DFT results

We ran r2SCAN meta-GGA on MnPd2Te2 in Ibam and found that its net magnetization is 0.0 μB/atom.

We ran r²SCAN+rVV10 on monoclinic Ag$_5$Br$_4$F$_2$ in C2/m and found that its plasma frequency is 1.50 eV, its root mean square (RMS) electron velocity on the Fermi surface is 2.06 ×10⁵ m/s, its resistivity–mean free path product (ρλ) is 47.8 ×10⁻¹⁶ Ω m², its plasma frequency along the direction where it is lowest is 0.74 eV, its largest principal value of ω$_p$ is 2.21 eV and its ρλ product along the best axis is 24.3 ×10⁻¹⁶ Ω m².